Calculated properties

Within r2SCAN, SrGa2GeN4 (space group P21) is found to have a mean atomic volume of 13.1 Å³/atom.
Within r2SCAN, FeK4Te3 (space group Cc) is found to have a mean atomic volume of 40.0 Å³/atom.
MnSn3 (space group P-1) was studied in r2SCAN, where its mean atomic volume equals 24.2 Å³/atom.
BaInNb2N5 (space group P63/mmc) was studied in r2SCAN, where its mean atomic volume equals 15.8 Å³/atom.
Within r2SCAN+rVV10, Mg2S2O4 (space group C2/m) is found to have a mean atomic volume of 13.3 Å³/atom.
Within r2SCAN+rVV10, BeCN2 (space group P6_3cm) is found to have a mean atomic volume of 8.1 Å³/atom.
Within r2SCAN+rVV10, TaAuO4 (space group C2/c) is found to have a mean atomic volume of 12.9 Å³/atom.
NiLu2O5 (space group C2/m) was studied in r2SCAN+U, where its mean atomic volume equals 11.8 Å³/atom.
Within r2SCAN, SrCuSb2O5 (space group P-3) is found to have a mean atomic volume of 15.4 Å³/atom.
Within r2SCAN+U, V2AgO5 (space group P-1) is found to have a mean atomic volume of 11.8 Å³/atom.
Within r2SCAN, CaCuZnMnSe4 (space group Pc) is found to have a mean atomic volume of 25.2 Å³/atom.
CoThCl6 (space group C2/c) was studied in HSE06+D3, where its mean atomic volume equals 24.4 Å³/atom.